[ωB97X-D3(BJ)] gas-phase silylation MnCp2 + SiH4 → Mn(SiH3)Cp + CpH: interatomic distance R(Mn-Si) of the newly created bond in the first product = 2.50 Å, MBO of the newly formed Mn–Si bond in product 1 = 0.94, Hirshfeld partial charge on the Mn atom of the first product = 0.34 e, H-C distance (new bond, second product) = 1.11 Å, H–C Mayer bond order in the second product (new bond) = 0.92
[r2SCAN on HSE06 geometries] hexagonal boron nitride, N-on-B antisite (N_{B}), at the measured lattice, charge +1, spin 1/2, about D3h symmetry, nucleus: N with 1 N at 1.38 Å and 2 B at 1.48 Å, 1.38 Å from the atom with the most spin, mean of 3 alike (remark: in a test radical the isotropic part was over 25% off the all-electron value): ¹⁴N isotropic hyperfine coupling constant = 3.83 MHz, ¹⁴N dipolar HFCC A_dip (A∥ = A_iso + 2A_dip) = 6.86 MHz
[r2SCAN ΔSCF] TiN(001)/m-HfO2(010)/TiN(001) stack, N atom (bonded to 5 Ti at 2.10 to 2.18 Å and 1 Hf at 2.17 Å; 3.0 Å from the defect's centre; in the electrode's outer plane) at an N vacancy (in the electrode's outer plane) in a stack (remark: atoms' shifts narrowly missed their lab check; one small model of the interface; the stack has a lower, rebuilt form): N 1s chemical shift relative to the same atom in the absence of the defect = 0.20 eV
[r2SCAN+rVV10] tetragonal-phase (P4mm) BaTiO3 (001) capacitor with a SrO-ended SrRuO3(001) lower electrode and a Pd(001) upper electrode, shorted, 17 cation planes thick, ending in TiO2, cubic perovskite SrRuO3 and fcc Pd strained to fit the film, abrupt single-domain model, polarized away from the top interface, planes counted from the interface that the polarization points away from (remark: not checked against measurements): g(E_F) for cation layer 1 = 0.10 per eV per cation, g(E_F) for cation layer 2 = 0.011 per eV per cation, g(E_F) for cation layer 3 = 0.0072 per eV per cation, g(E_F) for cation layer 4 = 0.00025 per eV per cation, g(E_F) for cation layer 5 = 0.00034 per eV per cation, g(E_F) for cation layer 6 = 5.6e-06 per eV per cation
[G0W0@ωB97X-D3(BJ)//ωB97X-D3(BJ)] gaseous Ru(CO)2(N2), name: dicarbonyl(dinitrogen)ruthenium (remark: not checked against measurements): vertical ionization energy from occupied level 1 (counted from the HOMO, degenerate levels as one) = 7.1 eV, vertical ionization energy from occupied level 2 (counted from the HOMO, degenerate levels as one) = 8.4 eV, vertical ionization energy from occupied level 3 (counted from the HOMO, degenerate levels as one) = 9.6 eV, vertical ionization energy from occupied level 4 (counted from the HOMO, degenerate levels as one) = 14.6 eV, vertical ionization energy from occupied level 5 (counted from the HOMO, degenerate levels as one) = 15.0 eV, vertical ionization energy from occupied level 6 (counted from the HOMO, degenerate levels as one) = 15.4 eV
[harmonic transition-state theory on optB88-vdW//rev-vdW-DF2] reaction Ru(acac)2(CO)2* + H* → Ru(acac)(CO)2* + Hacac* on Ru(10-15) precovered with 8.9 H per nm², 1.69 nm² cell, Hacac: acetylacetone (enol), acac: acetylacetonate (remark: the same calculation in rev-vdW-DF2 missed its lab check on clean surfaces' barriers; DFT didn't follow the whole path; may be too fast, as any rise to the separated fragments isn't counted): lg(k_f/s⁻¹) at 200 °C, site-normalised, unit coverages = 1.6, lg(k_f/s⁻¹) at 300 °C, site-normalised, unit coverages = 3.8, lg(k_f/s⁻¹) at 400 °C, site-normalised, unit coverages = 5.3
[PBEsol on rescaled r2SCAN geometries] OsAl (space group Pm-3m), free-standing 0.75 nm thick (100) film, 5 atomic layers, both faces Al-terminated: density of states at the Fermi level = 0.255 states/(eV atom)
[harmonic transition-state theory on rev-vdW-DF2] dissociation of adsorbed SiHCl3 into SiHCl2* and Cl* on Si-terminated TaSi2(10-12) bearing 7.9 CH3O per nm², 1.53 nm² cell (remark: this method missed its lab check on clean surfaces' barriers; the surface itself rearranges; the layer rearranges into a lower form than its reference; an adsorbed state may be short-lived; the layer has a lower arrangement that the search missed; counts from the reactant's rearranged layer; the top may be too high, as its layer is in a higher form than the reactant's; the search may have missed a lower arrangement of the layer; may include a further rebuilding of the surface; the barrier may be too low, as DFT didn't follow the whole path): lg(k_fwd/s⁻¹) at 200 °C = 4.3, lg(k_fwd/s⁻¹) at 300 °C = 5.9, lg(k_fwd/s⁻¹) at 400 °C = 7.0
[r2SCAN meta-GGA] Rh (space group Fm-3m), free-standing 3.95 nm thick (111) film, 18 atomic layers, 300 K, current along [10-1] (remark: not checked against measurements; magnetic here, unlike the bulk, perhaps spuriously; functionals differ widely on its moments): ballistic electrical conductance per unit transverse length = 93.2 G₀/nm, Sharvin conductance per unit cross section G_Sh/A = 1.83 ×10¹⁵ S/m², per-area ballistic conductance ratio (G/A)/(G/A)_bulk = 0.790, conductivity relative to bulk at the same constant relaxation time = 0.665, ratio of majority-spin to total ballistic conductance = 50 %
[r2SCAN ΔSCF] amorphous In-Ga oxide (In:Ga = 1:1), In atom (neighbours O at 2.12, 2.14, 2.15 and 2.23 Å; H at 1.80 Å; nearest metal In at 3.24 Å; 1.8 Å from the defect) at an O vacancy holding two H (charge 0; as two H on metals; the missing O was bonded to 2 In and 2 Ga; nearest metals Ga at 2.2 Å, Ga at 2.2 Å, In at 2.3 Å, In at 2.8 Å and In at 3.4 Å) (remark: not checked against measurements; a learned potential made the glass): In 3d binding energy relative to the average for indium in the defect-free film = 0.13 eV
[PBEsol ΔSCF on r2SCAN+rVV10 geometries] surface-hydroxylated m-ZrO2(-111) (4.5 OH_br/nm²), surface O atom (bonded to 3 Zr, and to C of the adsorbate; 0.6 Å below the adsorbate-free surface's top heavy atom) beside intact adsorbed hexafluorobutadiene, coverage 0.75 per nm² (remark: its lab check passed, but had no case like this): O 1s core ionization energy (relative to the vacuum level of the surface with no adsorbate, calibrated using one experimental peak) = 536.85 eV, O 1s core-level shift with respect to the substrate line = 2.02 eV
[r2SCAN meta-GGA] 4H-silicon carbide (space group P6_3mc), P substituting for C next to the C self-interstitial (P_{C}–C_{i}), on the quasi-cubic site of C, net spin 0 μB at charge +3 and 1 μB at charge +2, in a metastable form at charge +3 (remark: it has rearranged away from the named sites; the pair isn't bound at some charges; one charge would lose its carrier to a band; such values missed their lab check): relaxation energy in charge state +3, from the equilibrium geometry of charge state +2 = 0.58 eV, relaxation energy in charge state +2, from the equilibrium geometry of charge state +3 = 0.70 eV
[HSE06 hybrid DFT] C-type scandia, Ni interstitial (Ni_{i}), with the pure elements as reservoirs (remark: a lower state may be missing; a hybrid suits this metal reservoir poorly; not checked against measurements): E_form at the VBM (q = 0) = 3.69 eV
[r2SCAN meta-GGA] SiO2 on Si(001), Si dangling bond (backed by three Si, a centre of the Pb family) near the interface, 0.9 Å into the Si from interface 1, total charge -1, reaction: Si-H + H in a bond of the channel → bare Si + H2 (remark: one path at one site in one model; the bonds that change differ from those named; the reactants have a lower arrangement; the same calculation in HSE06 missed its lab check): energy of the initial state relative to the neutral dangling bond alone, H2 in the gas and an electron at the conduction edge of Si = 0.19 eV
[harmonic transition-state theory on r2SCAN+rVV10//rev-vdW-DF2] reaction Si2H6* → 2 SiH3* on Si-terminated PtSi(011) (axes b < a < c) precovered with 15.8 Si per nm², 1.58 nm² cell (remark: the same calculation in rev-vdW-DF2 missed its lab check on clean surfaces' barriers; the search may have missed a lower arrangement of the layer): lg(k_fwd/s⁻¹) at 200 °C = 0.0, lg(k_fwd/s⁻¹) at 300 °C = 2.1, lg(k_fwd/s⁻¹) at 400 °C = 3.5, log10 of the reactive sticking probability at 300 °C = -9.6
[transition-state theory with Eckart tunneling on ωB97M-V//ωB97X-D3(BJ)] the gas-phase insertion Sn(CH3)4 + SiCl2 → Sn(SiCl2CH3)(CH3)3 (remark: this method missed its lab check on rates; may be far slower at low pressure): common logarithm of the high-pressure limiting rate coefficient in cm³ molecule⁻¹ s⁻¹ at 100 °C = -22.7, common logarithm of the high-pressure limiting rate coefficient in cm³ molecule⁻¹ s⁻¹ at 200 °C = -21.0, common logarithm of the high-pressure limiting rate coefficient in cm³ molecule⁻¹ s⁻¹ at 300 °C = -19.8, common logarithm of the high-pressure limiting rate coefficient in cm³ molecule⁻¹ s⁻¹ at 400 °C = -19.0
[harmonic transition-state theory on r2SCAN+rVV10//rev-vdW-DF2] reaction Ru(C6H6)(chd)* → Ru(C6H6)* + chd* on Al-terminated RuAl(100) precovered with 4.3 C2H5 per nm², 1.61 nm² cell, chd: 1,3-cyclohexadiene (remark: the same calculation in rev-vdW-DF2 missed its lab check on clean surfaces' barriers; only an estimate, as no saddle converged; may be too fast, as any rise to the separated fragments isn't counted): lg(k_fwd/s⁻¹) at 200 °C = -47.2, lg(k_fwd/s⁻¹) at 300 °C = -37.1, lg(k_fwd/s⁻¹) at 400 °C = -30.0, log10(reaction probability per collision from the gas) at 300 °C, site blocking by the layer ignored = -49.4
[r2SCAN+rVV10//rev-vdW-DF2] surface step Si3H8* → SiH3SiH2* + SiH3* on Si-terminated C54-TiSi2(111) with a preadsorbed CH3CH(CH3)O coverage of 4.4 nm⁻², 1.36 nm² cell (remark: the same calculation in rev-vdW-DF2 missed its lab check on clean surfaces' barriers; the surface itself rearranges; the layer rearranges into a higher form than its reference, and a lower one may exist; an adsorbed state may be short-lived; the layer has a lower arrangement that the search missed; the saddle has no imaginary mode on a rigid slab; counts from the reactant's rearranged layer; the top may be too high, as its layer is in a higher form than the reactant's; the search may have missed a lower arrangement of the layer): activation energy of the reverse reaction from the separately adsorbed products = 1.01 eV
[PBEsol on HSE06 geometries] alpha-Al2O3 (space group R-3c), Cl on O's site next to Ge on Al's site, charge -1, spin 1/2, about C1 symmetry, nucleus: O with 3 Al at 1.78 to 1.88 Å, 2.87 Å from the atom with the most spin: a_iso(¹⁷O) = -8.49 MHz, anisotropic ¹⁷O hyperfine coupling constant b (A∥ = a + 2b) = -2.75 MHz, C_Q(¹⁷O) = 3.37 MHz, integrated spin magnetization in the atom's Voronoi volume = 0.029 electrons
[optB86b-vdW on r2SCAN geometries] rhenium (space group P6_3/mmc), Rh diffusion via vacancies, on Re's site, paired with a vacancy of Re (remark: not checked against measurements): 3D migration barrier = 2.04 eV, highest transition-state energy among the impurity hops, referenced to the ground-state impurity–vacancy complex = 2.04 eV, solute–vacancy binding enthalpy at 0 K (positive when the pair is bound) = 0.05 eV
[HSE06 ΔSCF on r2SCAN+rVV10 geometries] HfO2(-111) (monoclinic, clean surface), Si atom (bonded to 3 Cl and Si) of intact adsorbed Si2Cl6, coverage 0.76 per nm² (remark: not checked against measurements; at best metastable, as a reacted form is lower): Si 2p3/2 core-level shift with respect to Si bound to 3 Cl and another Si in gaseous Si2Cl6 = -1.54 eV
[harmonic transition-state theory on RPBE//rev-vdW-DF2] the reaction Mo(PF3)3* → Mo(PF3)2* + PF3* on Mo/N-terminated β-Mo2N(001) (remark: an earlier saddle may be higher; further bonds break past the saddle): lg(k_fwd/s⁻¹) at 200 °C = 5.1, lg(k_fwd/s⁻¹) at 300 °C = 6.4, lg(k_fwd/s⁻¹) at 400 °C = 7.3, 300 °C reverse rate constant per site at unit coverages, log10(k/s⁻¹) = 12.3
[DFT (PBEsol)] SrZrO3-based perovskite alloy with 1 Mg on the Zr sublattice and 2 La on the Sr sublattice per 8 formula units, lowest arrangement found, stress-free, space group P1 (remark: not checked against measurements): lowest optical phonon frequency at q = 0 (40-atom cell, no non-analytic correction) = 63 cm^-1, frequency of the highest zone-center optical mode (40 atoms per cell, no LO/TO splitting) = 762 cm^-1
[r2SCAN+rVV10] amorphous SiO2 with 4.1 OH/nm², band of the bend of OH bonded to Si (the lower in wavenumber of 2 such; 2 modes per cell) at the reacting site after the step O-H* + SiMe3(OMe) → O-SiMe2(OMe)* + CH4, 1.5 nm² cell (remark: one small patch, and a learned potential made the glass; the product may have lower forms): band composition (share of the assigned motion) = 52 %